DFT results

MnSiO₃ (manganese metasilicate) (C2/c, no. 15) | r2SCAN+U | theoretical band gap Eg: 3.22 eV
NiPt4 (R-3m) | DFT (r2SCAN) | theoretical band gap Eg: 0.00 eV
Mn₂Pd₉I (manganese palladium iodide) (P-4m2, no. 115) | DFT (r2SCAN) | theoretical band gap Eg: 0.00 eV
ordered Sn₀.₂₅Ge₀.₇₅Te (R3m, no. 160) | hybrid DFT (HSE06) | theoretical band gap Eg: 0.22 eV
ordered Sn₀.₁₂₅Ge₀.₆₂₅Si₀.₂₅ (I-4, no. 82) | hybrid DFT (HSE06) | theoretical band gap Eg: 0.77 eV
TiSn2O6 (P42/mnm) | an optimally tuned hybrid with spin-orbit coupling | theoretical band gap Eg: 4.01 eV
LaRuGe (lanthanum ruthenium germanide) (P4/nmm, no. 129) | DFT (r2SCAN) | theoretical band gap Eg: 0.00 eV
PbHg₆In₈Te₂₀ (lead mercury indium telluride) (I-4, no. 82) | hybrid DFT (HSE06) | theoretical band gap Eg: 0.59 eV